DFT results

compound  method  result
rhombohedral SbI3 (01-12) on top of orthorhombic YCuS2 (101)  r2SCAN+rVV10  work of separation (WoS) 0.496 J m-2; shortest interatomic distance across the interface 2.50 Å; interface dipole -0.509 eV
cubic Rb2Se (111) on a cubic ZrO2 (111) substrate, coincidence cell 2  r2SCAN+rVV10 with HSE06 band edges  hole barrier from Rb2Se into ZrO2 4.23 eV; electron barrier from ZrO2 into Rb2Se 1.87 eV